{"formula": "half-Heusler HfOsTe", "xc": "r²SCAN+rVV10", "G [GPa]": 74, "Young's modulus of elasticity [GPa]": 193}
{"formula": "Cs3Bi2V2O8(AsO4)", "sg": "C2/c, #15", "xc": "DFT-PBEsol", "G [GPa]": 24, "Young's modulus of elasticity [GPa]": 59}